Simulation summary

180° domain wall on the (10-10) plane in wurtzite GaN, the zigzag inversion boundary IDB*, at +5% biaxial strain across the polar axis
functional: r2SCAN+rVV10
mean Ga bond length inside a domain: 1.995 Å
mean Ga bond length at the domain wall: 1.994 Å
mean bond length lav of Ga at the top of the barrier to domain-wall motion: 2.012 Å